Computed values

Formula & Symmetry & System & Functional & Result \\
\hline
rhombohedral ordered In0.5Al0.5P & R-3m, no. 166 & in the InGaP2 lattice & PBEsol & nearest-neighbor distance averaged over all atoms 2.592 Å; mean distance between the aluminum site and the 6 closest atoms 2.542 Å \\
hexagonal zirconium tungsten aluminum carbide ZrWAlC & P63mc, no. 186 & in the NbWAlC lattice & PBEsol & nearest-neighbor distance averaged over all atoms 2.278 Å; mean distance between the zirconium site and the 3 closest atoms 2.211 Å \\
rhombohedral ordered Ga0.5Al0.5N & R-3m, no. 166 & uniaxially strained by +1.6% along [0001], zero transverse strain & PBEsol & nearest-neighbor distance averaged over all atoms 2.064 Å; distance from nitrogen to the closest atom in its first coordination shell 2.050 Å; distance from nitrogen to the furthest atom in its first coordination sphere 2.109 Å \\
rhombohedral ordered Hf0.5Ti0.5N & R3m, no. 160 & in the HfZrN2 lattice & PBEsol & nearest-neighbor distance averaged over all atoms 2.102 Å; mean distance between the titanium site and the 4 closest atoms 2.086 Å \\